Simulation summary

An ordered monolayer of the carboxylic acid C13H26O2 (R-COOH → RCOO* + ½ H2, R = dodecyl) on bare Mo(110) was studied in BEEF-vdW on rev-vdW-DF2 geometries (remark: this kind of calculation missed its lab check; at one density or more, a carboxylate has bent over, and binds through its carbon too), where its surface coverage that minimizes the energy per molecule (out of 3.58, 4.09 and 4.77) equals 3.58 molecules/nm².

A substitutional B dopant complexed with a substitutional Sb dopant in diamond cubic Si in Fd-3m (ground-state configuration in each charge state) was studied in DFT (r2SCAN), where its relaxation volume of the defect with charge 0 equals -5.5 Å3, its rate of change of formation energy with (001) in-plane biaxial tensile strain at charge 0 equals 42 meV/%, its rate of change of the formation energy with uniaxial-stress tensile strain along [110], q = 0, lowest value over orientations equals 15 meV/% and its strain derivative of the defect formation energy for uniaxial stress along [110] (tensile strain positive), charge state 0, maximum over defect orientations equals 25 meV/%.

the gas-phase reaction BHF2 → BF + HF was studied in r2SCAN+rVV10//PBE0-D3(BJ) (remark: the same calculation in ωB97M-V missed its lab check on main-group barriers), where its activation enthalpy ΔH‡ at 298 K, one step equals 412.2 kJ mol⁻¹.

Within r2SCAN+rVV10 on r2SCAN geometries, one impact of a neutral 25 eV Ar atom on rearranged form of amorphous SiO2 with F (incident along the normal, aimed at a point 0.1 Å from the middle of the widest gap between the top atoms, on a line that passes 1.84 Å from F 0.5 Å below the top and 1.56 Å from O 1.2 Å below the top, slab at 0 K) (remark: not checked against measurements; one trajectory, not a mean; a learned potential made the glass) is found to have an E(relaxed slab) + E(departed species at rest) − E(initial slab) − E(free projectile) of 4.90 eV.

An O atom (bonded to 1 In, 2 Ga and 1 Zn; to 1 In, 1 Ga and 1 Zn without the defect; 3.46 Å from the defect) at an O vacancy (charge +2; the missing O was bonded to 1 In, 1 Ga and 2 Zn; nearest metals Zn at 1.8 Å, Zn at 1.8 Å, Ga at 2.7 Å, In at 3.0 Å and Zn at 3.0 Å) in amorphous InGaZnO4 generated with a cooling rate of 3 K/ps was studied in DFT (r2SCAN) (remark: not checked against measurements; a learned potential made the glass; includes a lasting rearrangement of the glass; without the cell's charged background, about 0.2 eV higher per unit of positive charge; with the core hole its sign may differ), where its initial-state O 1s core-level binding energy shift relative to the O average in the defect-free film equals 0.50 eV and its initial-state contribution to the O 1s binding energy shift, referenced to the same atom with no defect present equals 0.22 eV.

rutile-structured TiO2 ((100) film at -0.5% biaxial strain, space group Pnnm, the ideal rutile cell's axes) was studied in PBEsol on r2SCAN+rVV10 geometries (remark: not checked against measurements), where its average titanium Born charge along a equals 6.32 e, its average Born effective charge of Ti along the b axis equals 6.21 e, its average Born effective charge of Ti along the c axis equals 7.65 e, its average oxygen Born charge along a equals -3.16 e, its average Born effective charge of O along the b axis equals -3.10 e and its average Born effective charge of O along the c axis equals -3.83 e.

Within rev-vdW-DF2, surface-bound CH3C(CH3)CH3 on aluminum-terminated RuAl(100) (remark: this method missed its lab check) is found to have a formation energy referenced to gas-phase CH4 and H2 of 1.86 eV.

the reaction SiHI* → SiH* + I* on Si-terminated tetragonal WSi2(112) was studied in RPBE//rev-vdW-DF2 (remark: no saddle was found on the path), where its proposed-path barrier height above the adsorbed initial state equals 0.10 eV.

Within ωB97M-V//ωB97X-D3(BJ), the gas-phase dissociative electron attachment e⁻ + Si(NMe2)3(OiPr) → Si(NMe2)3⁻ + OiPr (remark: not checked against measurements) is found to have a thermochemical threshold Eth(0 K) of 4.22 eV.

Within rev-vdW-DF2, AlH(CH3)Cl* on Al/Ni-terminated NiAl(110) (remark: this method missed its lab check) is found to have an E_ads (negative if bound) of -1.94 eV and an E_f (vs. Al(s), CH4(g), HCl(g), H2(g)) of -1.97 eV.

H2O on the (10-11) surface of ruthenium was studied in RPBE//rev-vdW-DF2 (remark: the same calculation in rev-vdW-DF2 missed its lab check on binding energies), where its adsorption Gibbs free energy ΔG_ads(T, p) at T = 200 °C and p = 10 Pa, harmonic approximation equals 0.80 eV, its adsorption Gibbs free energy ΔG_ads(T, p) at T = 300 °C and p = 10 Pa, harmonic approximation equals 1.01 eV and its adsorption Gibbs free energy ΔG_ads(T, p) at T = 400 °C and p = 10 Pa, harmonic approximation equals 1.21 eV.

An O atom (bonded to 2 In and 2 Zn; to 2 In and 1 Zn without the defect; 3.25 Å from the defect) at an O vacancy holding one H (charge -1; as H on metal; the missing O was bonded to 2 In and 1 Zn; nearest metals In at 1.6 Å, In at 2.1 Å, In at 2.2 Å, Zn at 2.6 Å and Zn at 3.1 Å) in a-InGaZnO (In:Ga:Zn = 3:1:1) was studied in DFT (r2SCAN) (remark: such values missed their lab check; a learned potential made the glass; it may ionize in a larger cell; metals trap two of the electrons, and in HSE06 such forms are almost never as stable as charge +1), where its ¹⁷O quadrupolar coupling constant C_Q equals 2.22 MHz and its EFG asymmetry parameter η equals 0.35.